{"formula": "Ir4Sb3AsTe4", "sg": "P1, #1", "xc": "r²SCAN", "ΔH_mix relative to IrAsTe (Pca21) and IrSbTe (Pca21) [meV/atom]": 18.43}